{"formula": "trigonal BiZn32Ta15O72", "sg": "P3", "xc": "r2SCAN", "formation energy [eV per atom]": -2.23}
{"formula": "cubic MnZn", "sg": "Fd-3m", "measured": "Mn0.50Zn0.50 (alloy, β1, CsCl type, Pm-3m): ordered moment = 3.4 μB (for Mn, canted, total Mn moment, neutron diffraction)", "xc": "r2SCAN", "maximum local magnetic moment [μ_B]": 3.69, "volume magnetization μ0M [T]": 0.00, "absolute spin polarisation at the Fermi level [%]": 0.00, "min(E_non-FM) − EFM [meV per magnetic atom]": -381}
{"formula": "monoclinic Ca3Al2As4", "sg": "C2/c", "xc": "PBEsol", "magnetic moment per atom [μB per atom]": 0.00}
{"formula": "Li2ReBr6", "sg": "C2/m", "xc": "harmonic phonons (r2SCAN+rVV10, with PBEsol+U's Born charges)", "frequency of the lowest-lying optic mode at the Brillouin-zone centre (r²SCAN, imaginary taken as negative) [cm⁻¹]": 59, "max. phonon frequency at q = 0 (r2SCAN, without NAC) [cm⁻¹]": 279, "lowest r2SCAN phonon frequency at zone-boundary points q = G/2 (negative if imaginary) [cm⁻¹]": 18, "frequency of the most unstable phonon mode from r2SCAN (negative, or 0 if all modes are stable) [cm⁻¹]": 0, "maximum phonon energy ħω_max (r²SCAN) [cm⁻¹]": 309, "average phonon frequency ⟨ω⟩ calculated with r2SCAN [cm⁻¹]": 147}
{"formula": "rhombohedral BiInTe2", "sg": "R-3m", "xc": "r2SCAN with spin-orbit coupling", "E_inv (r2SCAN, negative for inverted bands) [eV]": 0.59}
{"formula": "CaCoAsH", "sg": "P4/nmm", "xc": "r2SCAN", "elastic shear modulus [GPa]": 50, "Young modulus [GPa]": 121}
{"formula": "orthorhombic KGaSb4", "sg": "Pnma", "xc": "r2SCAN+rVV10", "elastic shear modulus [GPa]": 19, "Young modulus [GPa]": 45}
{"formula": "monoclinic Sc4N3", "sg": "C2/m", "xc": "r2SCAN", "ρ_calc [g/cc]": 3.97, "formation energy with respect to competing phases [meV/atom]": 12, "E_coh per atom [eV per atom]": 6.23, "Fermi-level density of states [per eV per atom]": 0.31}
{"formula": "tetragonal AgMg2GaS4", "sg": "I-42m", "xc": "r2SCAN", "self-trapped hole (STH) level above Ev [eV]": 0.50, "self-trapping energy EST of a hole [eV]": 0.17}
{"formula": "Ag4Cu4Al8Te15Se", "sg": "P1", "case": "(111) surface", "xc": "r2SCAN", "surface energy per unit area [J/m2]": 0.38}
{"formula": "trigonal Na2Ba6Nb2O9(PO4)2", "sg": "P-3m1", "xc": "HSE06", "calculated energy gap [eV]": 4.68}
{"formula": "monoclinic WIn31Sn16S16", "sg": "P2", "xc": "r2SCAN+rVV10", "formation energy [eV per atom]": -0.23}